Simulation summary

pristine molybdenum (110) substrate, surface Mo atom (bonded to H and 10 Mo, and to B of the adsorbate; 0.1 Å above the adsorbate-free surface's top heavy atom; one of 3 alike) beside reacted B2H6 (split into B2H5 (on Mo) and H (on Mo)), areal coverage of 0.89 per square nanometer
functional: r2SCAN ΔSCF on r2SCAN+rVV10 geometries
remark: its lab check passed, but had no case like this; other products may be lower
BE(Mo 3d5/2) relative to the Fermi edge with single-line experimental calibration: 227.83 eV
Mo 3d5/2 binding energy shift relative to the substrate peak: -0.07 eV
initial-state term of ΔE_B(Mo 3d5/2) relative to the substrate line: 0.04 eV
Mo 3d5/2 final-state shift vs. the substrate line: -0.11 eV